First-principles data

1. cesium tungsten sulfide Cs2WS4 [Pnma]: r²SCAN+rVV10 gap slope with pressure -33.6 meV/GPa, calculated gap slope with log volume 0.57 eV, calculated least direct gap slope with log volume 0.57 eV, hydrostatic bulk modulus 17.1 GPa
2. C10H8F6N8O [Cc]: HSE06 calculated band gap 4.05 eV
3. magnesium indium titanium oxide MgIn2TiO6 [R3]: r2SCAN hole mass (in the ab plane) 3.7 m_e, hole mass (along c) 7.7 m_e
4. Li-Pd-Pb compound LiPdPb [P63/mmc]: r2SCAN unscreened plasma energy of free electrons 6.55 eV, least unscreened plasma energy over polarisations 6.38 eV, lowest plasmon 8.78 eV, plasmonic quality −ε1/ε2 at 633 nm 1.5, sunlight absorbed by an opaque piece 29 %, daylight through a 10 nm film 40 %